Simulation summary

formula & symmetry & system & theory & remark & result \\
\hline
HfO2(001) (monoclinic, fluorinated, bridging F: 7.6 nm⁻²) & - & surface Hf atom (bonded to 5 O and 2 F, and to N of the adsorbate; 1.3 Å below the adsorbate-free surface's top heavy atom) beside intact adsorbed N2H4, adsorption density 0.95 nm⁻² & PBEsol ΔSCF on r2SCAN+rVV10 geometries & its lab check passed, but had no case like this; one of several forms of this termination; the surface is metastable, as it has a lower form; less sure for a transition metal in a compound & Hf 4f7/2 chemical shift referenced to the substrate's own Hf 4f7/2 line 0.38 eV \\
siloxane-terminated α-quartz SiO2(0001) surface & - & surface Si atom (bonded to 4 O, and to N of the adsorbate; 0.1 Å above the adsorbate-free surface's top heavy atom) beside the adsorbed product of the step Hf(NEtMe)4 → Hf(NEtMe)3* + NEtMe*, adsorption density 0.70 nm⁻² & r2SCAN+rVV10 & the product may have lower forms & smallest bonded Si–O distance 1.64 Å; d_max(Si–O) 1.95 Å; d(Si–N_ads) 1.88 Å \\
oxygen interstitial defect in amorphous In-Ga-Zn oxide of metal composition In:Ga:Zn = 1:3:2 & - & electron chemical potential at the CBM, ½O2 as the reservoir & HSE06 (relaxed in HSE06) & a learned potential made the glass; not checked against measurements, and a related check on crystals missed & std. dev. of formation energy over sites, q = -1 0.27 eV; std. dev. of formation energy over sites, q = -2 0.40 eV \\
HfZrO4 & Pc & Ta on Hf's site next to a vacancy of O, polar orthorhombic phase, Hf and Zr in alternate (001) planes, charge -2, spin 1/2, on the O site with 1 Hf and 2 Zr at a mean 2.11 Å, about C1 symmetry, nucleus: Hf with 7 O at 2.05 to 2.27 Å, 3.45 Å from the atom with the most spin & PBEsol on HSE06 geometries & - & net spin within the atom's Voronoi cell 0.002 electrons \\
non-crystalline In-Zn oxide of metal composition In:Zn = 1:2 & - & Zn atom (bonded to 5 O at 1.96 to 2.49 Å), non-defective cell, melt-quench realization 3 & DFT-r2SCAN & such values missed their lab check; a learned potential made the glass & ⁶⁷Zn quadrupolar coupling constant C_Q -11.5 MHz; quadrupolar asymmetry 0.67 \\
amorphous InGaZnO_x (In/Ga/Zn molar ratio 2/1/3) & - & O atom (bonded to 3 In and 1 Zn at 2.04 to 2.33 Å), non-defective cell, melt-quench realization 5 & HSE06 on r2SCAN geometries & such values missed their lab check; a learned potential made the glass & ¹⁷O quadrupole coupling constant (C_Q) -3.97 MHz \\
HBr-adsorbed GaN(10-10) (surface density 2.0 HBr nm⁻², no preadsorbed species) & - & lateral cell area of 0.99 nm² & r2SCAN+rVV10 & from a provisional projection & arithmetic mean of the Br-Ga ICOHP over added Br atoms bonded to 1 Ga -6.34 eV; ICOBI_avg (Br–Ga) for added Br with 1 Br–Ga bonds 0.88 \\
(111)-oriented aluminum with 7.3 × 10¹⁴ oxygen atoms/cm² added to its bare surface & - & recoil ejection of AlO from the surface, outward-normal kick to the whole AlO group incl. shared ligands, 8 Al-Al, 1 Al-O and 2 O-Al bonds to the surface, Al 0.70 Å below the highest atom, 0.83 nm² cell, 0 K, single trajectory at 11.66 eV recoil, departing fragment = kicked atoms plus ligands still attached, minus any that broke away & r2SCAN molecular dynamics & - & height of the departing fragment above its starting position at 7.49 fs 0.53 Å; height of the departing fragment above its starting position at 15.02 fs 1.04 Å; height of the departing fragment above its starting position at 22.64 fs 1.50 Å; height of the departing fragment above its starting position at 32.08 fs 2.01 Å; height of the departing fragment above its starting position at 43.81 fs 2.56 Å; height of the departing fragment above its starting position at 56.53 fs 3.05 Å \\
V on Ni's site in amorphous Ni50Zr50 & - & mean over sites & DFT-r2SCAN & not checked against measurements; a learned potential made the glass; only 1 site gave a value; sites were chosen for an easy hop of the host's atom & vacancy binding energy, Eb, with a neighbouring Ni vacancy (positive if attractive) -0.04 eV; vacancy-mediated migration barrier into an adjacent Ni vacancy 0.49 eV \\
the reaction HCHO* → HCO* + H* on Al-terminated NiAl(100) & - & - & r2SCAN+rVV10//rev-vdW-DF2 & the same calculation in rev-vdW-DF2 missed its lab check & energy barrier for the surface reaction from the adsorbed initial state 0.82 eV; ETS relative to the gas-phase reactant -2.15 eV \\
reaction Co(Me-amd)2* → Co(CH3NC(CH3)NCH2)(Me-amd)* + H* on Co/Si-terminated CoSi(100) precovered with 3.8 I per nm² & - & 1.56 nm² cell, Me-amd: N,N'-dimethylacetamidinate & optB88-vdW//rev-vdW-DF2 & the same calculation in rev-vdW-DF2 missed its lab check on clean surfaces' barriers; the barrier may be far too high, as the path may not begin at the reactant's lowest pose; the search may have missed a lower arrangement of the layer; the clean surface was searched harder than the layer; it binds differently on the clean surface & transition-state energy relative to that on the clean surface, both referenced to the gas phase 1.29 eV \\
reaction SiHCl3* → SiCl3* + H* on Si-terminated MnP-type RhSi(011) (axes b < a < c) precovered with 3.8 CH2CHCH2 per nm² & - & simulation cell of 1.58 nm² in the surface plane & harmonic transition-state theory on optB88-vdW//rev-vdW-DF2 & the same calculation in rev-vdW-DF2 missed its lab check on clean surfaces' barriers; the layer has a lower arrangement that the search missed; the layer rearranges into a higher form than its reference, and a lower one may exist; may be too fast, as any rise to the separated fragments isn't counted; further bonds break past the saddle & base-10 logarithm of the forward reaction rate constant in s⁻¹ at 200 °C 8.2; base-10 logarithm of the forward reaction rate constant in s⁻¹ at 300 °C 8.8; base-10 logarithm of the forward reaction rate constant in s⁻¹ at 400 °C 9.3 \\
amorphous Ga-Zn oxide (Ga:Zn = 1:5) & - & O atom (bonded to 4 Zn; 3.14 Å from the defect) at interstitial H (charge +1; as a hydroxyl; nearest metals Zn at 2.3 Å, Zn at 2.4 Å, Zn at 2.4 Å, Ga at 2.6 Å and Zn at 3.1 Å) & LAK on r2SCAN geometries & such values missed their lab check; a learned potential made the glass; includes a lasting rearrangement of the glass & ¹⁷O quadrupole coupling constant (C_Q) 0.97 MHz \\
hexagonal MoP & P-6m2 & F_{i} defect, p(F2) = 1 bar, compound formation neglected & RPBE on rescaled r2SCAN geometries & not checked against measurements & log₁₀ ceq (dissolved F atoms per host atom, T = 100 °C) -23.9; log₁₀ ceq (dissolved F atoms per host atom, T = 400 °C) -15.5; log₁₀ ceq (dissolved F atoms per host atom, T = 800 °C) -11.5 \\
4H-SiC & P63mc & Ca_{C} defect, 4H stacking, hexagonal C position, Q = +2, Ca relaxed off-centre, free-carrier scattering not included, N_def = 1·10²⁰ cm⁻³, orientation-averaged & HSE06 (partly with r2SCAN force constants) + T-matrix and Boltzmann transport & the same calculation in r2SCAN missed its lab check on dopants that give free carriers; the defect's scattering is probably a little low; may not be converged in the phonon mesh; rough, as its electronic state depends on the k-points & lattice thermal conductivity (T = 300 K, boundary mean free path Λb = 20 nm) 22.3 W/(m·K); lattice thermal conductivity (T = 300 K, boundary mean free path Λb = 100 nm) 42.0 W/(m·K); lattice thermal conductivity (T = 300 K, boundary mean free path Λb = 1000 nm) 65.8 W/(m·K) \\
non-crystalline In-Ga oxide of metal composition In:Ga = 1:2 & - & Ga atom (bonded to 5 O; 2.62 Å from the defect) at interstitial H (charge +1; as a hydroxyl; nearest metals Ga at 2.4 Å, Ga at 2.5 Å, In at 2.5 Å, Ga at 2.6 Å and In at 2.8 Å) & DFT-r2SCAN & not checked against measurements; a learned potential made the glass; without the cell's charged background, about 0.2 eV higher per unit of positive charge; with the core hole its sign may differ & initial-state gallium 1s core-electron binding energy minus its mean value in the film without defects -0.03 eV; initial-state gallium 1s core-electron binding energy minus that of the same atom without the defect 0.19 eV \\
HfO2/SiO2 on strained Si0.5Ge0.5(001) lattice-matched in plane to Si & - & O atom (bonded to 2 Si at 1.64 to 1.65 Å with an angle of 167°; 2.6 Å into the amorphous SiO2 from the Si0.5Ge0.5/SiO2 interface at the channel's lower face) in a stack & DFT-HSE06 & one small model of the interface; the alloy is an ordered stand-in & oxygen partial atomic charge (IAO scheme, ground state) -0.91 e \\
α-Al2O3 & R-3c & Mo on Al's site, charge 0, spin 3/2, about C3 symmetry, nucleus: Al with 6 O at 1.84 to 2.02 Å, 2.7 Å from the atom with the most spin & r2SCAN on HSE06 geometries & the isotropic part lacks core polarization & isotropic component of the aluminum-27 hyperfine interaction -2.18 MHz; ²⁷Al dipolar hyperfine coupling b (A∥ = a_iso + 2b) 0.70 MHz \\
clean Rh(111) surface & - & band of the bend of CH bonded to two C and Co (mixed with the C-C stretch of CH bonded to two C and Co; the 4th highest in wavenumber of 6 such; 2 modes per cell) at the reacting site after the step CoCp(CO)2 → Co(C5H5)(CO)* + CO*, lateral cell size 1.0 nm² & r2SCAN+rVV10 & the product may have lower forms & relative weight of the specified vibration in the band 53 % \\
tetragonal Al3Ti & I4/mmm & vacancy-mediated vanadium diffusion, begun from V on an Al site and an Al vacancy, lowest pair configuration with V relocated to an Ti site & DFT-r2SCAN & not checked against measurements; a lower, disordered structure isn't counted; an upper bound; activation energies built on it missed their lab check & in-plane migration barrier, (001) plane 1.39 eV; Em (3D), upper bound 1.70 eV; maximum saddle-point energy of the dopant-moving jumps, with the lowest dopant–vacancy pair as zero 0.99 eV \\
tetragonal (P42/nmc) Hf0.5Zr0.5O2 with La on 6.25% of the cation sites and W on 3.12% of the cation sites & - & stress-free, one quasi-random Zr15Hf14La2WO64 cell & r2SCAN+rVV10 & - & mean Z* of La 4.28 e; mean Z* of Hf 5.31 e; mean Z* of Zr 5.40 e; mean Z* of W 6.31 e; mean Z* of O -2.66 e \\
AlSb (F-43m) with Cd on 3.12% of the Al sites (5.4×10²⁰ cm⁻³) & - & periodic array of neutral dopants, at the undoped r2SCAN+rVV10 lattice & DFT-r2SCAN & not checked against measurements & mean normal strain (εxx + εyy + εzz)/3 on freeing the cell 0.136 %; relative change in lattice parameter per unit dopant concentration 2.54 Å^3; computed band gap change due to dopant-induced lattice strain alone 0.006 eV \\
near-interfacial V_O defect with one S atom added, a-HfO2 on a-In2O3 & - & 0.0 Å deep in a-HfO2, measured from interface 1 & DFT-HSE06 & one site in one model; the defect moves or rebonds away from this site; its depth differs with its charge; this method missed its lab check & isotropic S-33 hyperfine coupling constant of the atom with the largest spin density, charge state +5 138.7 MHz \\
hexagonal TaN & P-6m2 & Zn_{i} defect & PBEsol on r2SCAN geometries & not checked against measurements & heat of solution of Zn from bulk zinc 9.46 eV \\